Calculated properties

Calculations on the Te_Se defect in tetragonal copper cadmium germanium selenide (1/16 substitution) with r2SCAN yield a theoretical energy separation between the highest filled and lowest empty states of 0.116 eV.
Calculations on the N_O defect (site 2 of 3) in Sn₃CdMg₂O₆ (P1, no. 1) (1/12 substitution) with PBE0 yield a theoretical energy separation between the highest filled and lowest empty states of 1.387 eV, a total spin moment m_s of the cell of 1 μ_B and a highest spin moment of any atom of 0.272 μ_B.